{"formula": "B1 strontium sulfide(110) slab", "case": "d_slab = 12.7 Å", "xc": "revPBE+D3(BJ)", "calculated Eg [eV]": 2.16, "experiment": "bulk SrS (Fm-3m): band gap 4.1 eV (298 K)"}